DFT results

| Formula | Space group | Method | Result |
|---|---|---|---|
| rhodium iridium copper silicide RhIrCuSi | No. 216 | r²SCAN | states at the Fermi level 0.30 per eV per atom |
| Nd4Re2O11 | P42/n | r²SCAN | hole mass (in the ab plane) 12 m_e; hole mass (along c) 20 m_e |
| BiSbSe3 | Pnma | r²SCAN+rVV10 | hole mass (along a) 0.78 m_e; hole mass (along c) 0.81 m_e; hole mass (along b) 0.99 m_e |
| K3Li2RhF9 | P-3m1 | r²SCAN | site moments (Rh) 0.58 μB |
| calcium rhodium zinc silicide CaRhZnSi₂ | No. 119 | r²SCAN | wavelength (dip in reflectance) 530 nm; reflectance (dip in reflectance) 37 % |
| intermetallic V₆IrGa | No. 200 | r²SCAN | elastic constant (C11) 388 GPa; elastic constant (C12) 134 GPa; elastic constant (C44) 87.1 GPa |
| hafnium antimonide Hf₃Sb | No. 82 | r²SCAN | mean Bader charge (Hf) 0.64 e; mean Bader charge (Sb) -1.91 e |
| SrCa3Sn12 | P4/mmm | r²SCAN | states at Fermi level with spin-orbit coupling 0.26 per eV per atom |